## NiPdPt4Ge3 (Pm)
DFT (PBE) results
average distance between Pd and its 11 nearest neighbours: 2.825 Å
average distance between Ni and its 11 nearest neighbours: 2.791 Å